Calculated properties

crystal, symmetry, system, functional, specific surface energy [J m⁻²]
(103)-oriented ThNi₂Ge₂ surface, "I4/mmm, #139", spin-paired calculation, r²SCAN+rVV10, 1.44
(001)-oriented Yb₃SiO surface, "Pnma, #62", -, r²SCAN+rVV10, 1.06
(211)-oriented L12 NbZn₃ surface, "Pm3̄m, #221", -, DFT (PBE), 1.93
(100)-oriented PtS surface, "P4₂/mmc, #131", -, r²SCAN+rVV10, 1.33
(101̄0)-oriented CePa₂ surface, "P6/mmm, #191", -, DFT (PBE), 1.29
(103)-oriented AcPd₂Si₂ surface, "I4/mmm, #139", -, DFT (r2SCAN), 1.03
(111)-oriented Sc₂OsTl surface, "Fm3̄m, #225", -, r²SCAN+rVV10, 1.52
(110)-oriented BaAl₄ surface, "I4/mmm, #139", -, DFT (PBE), 0.86
BaPt, P63/mmc, (10-11) surface, DFT (r2SCAN), 0.77
KHgBi, P63/mmc, "(0001) surface, another cut", r²SCAN+rVV10, 0.57
(001)-oriented CsSc₄Ru₂Te surface, "P4/nmm, #129", -, DFT (PBE), 0.19
(210)-oriented B20 RuGe surface, -, -, r²SCAN+rVV10, 2.10
(150)-oriented beta-ZrNiH surface, "Cmcm, #63", spin-paired calculation, DFT (r2SCAN), 1.63
(201)-oriented RaPtP surface, "P2₁3, #198", -, DFT (r2SCAN), 0.65
Li2CuP, P63/mmc, (0001) surface, DFT (r2SCAN), 0.45
LiPdH, P4/mmm, (100) surface, DFT (r2SCAN), 1.02
(112̄1)-oriented LaRu₃Si₂ surface, "P6/mmm, #191", -, DFT (r2SCAN), 1.77
(0001)-oriented CaCu5-type ThIr₅ surface, -, -, DFT (PBE), 2.32
(111)-oriented LiPtInSn surface, "F4̄3m, #216", -, r²SCAN+rVV10, 0.60
Ca6AlSbO2, P4/mmm, (001) surface, DFT (r2SCAN), 0.70
(0001)-oriented CaCuAs surface, "P6₃/mmc, #194", -, r²SCAN+rVV10, 1.27
1T-HfS2, P-3m1, (0001) surface, r²SCAN+rVV10, 0.15
(110)-oriented Pa₂O₅ surface, "C2/c, #15", -, DFT (PBE), 0.68
(011̄1)-oriented BaSn₂ surface, "P3̄m1, #164", -, DFT (PBE), 0.41
(331)-oriented Ba₂PdAu surface, "Fm3̄m, #225", -, DFT (r2SCAN), 0.54
(101̄0)-oriented BaTiO₃ surface, "P6₃/mmc, #194", "same facet, different termination", r²SCAN+rVV10, 1.29
(001)-oriented PrMgGe surface, "P4/nmm, #129", -, DFT (r2SCAN), 0.90
(111)-oriented AcPt₂Pb₂ surface, "P2₁/m, #11", -, DFT (r2SCAN), 0.73
(010)-oriented TiAsTe surface, "Immm, #71", -, DFT (r2SCAN), 0.49
(101̄1)-oriented LaCu₂ surface, "P6/mmm, #191", -, DFT (PBE), 0.87
(010)-oriented ThGa surface, "Pnma, #62", -, DFT (PBE), 1.26
KAlSbH, P3m1, (11-20) surface, r²SCAN+rVV10, 0.62